First-principles data

formula, symmetry, case, functional, isotropic ¹³C hyperfine coupling constant [MHz], axial component b of the carbon-13 hyperfine tensor (A∥ = a + 2b) [MHz], Voronoi spin population of the atom [electrons], site-projected net spin of s character (PAW sphere) [electrons], integrated p spin density inside the atomic PAW sphere [electrons]
4H-SiC, P63mc, "Be on Si's site next to vanadium (V, which isn't a vacancy) on Si's site, 4H polytype, charge 0, spin 1/2, on the hexagonal site of Si and the quasi-cubic site of Si, about C1 symmetry, nucleus: C with 4 Si at 1.89 to 1.90 Å, 2.97 Å from the atom with the most spin", DFT-HSE06, 12.1, 7.21, 0.063, 0.003, 0.039
cubic diamond (C), -, "Sn_C–Mg_C pair, charge -1, spin 1/2, about C1 symmetry, nucleus: C with 4 C at 1.45 to 1.65 Å and 1 Mg at 1.84 Å, 3.07 Å from the atom with the most spin", DFT-HSE06, -16.4, 1.62, 0.010, -0.002, -0.005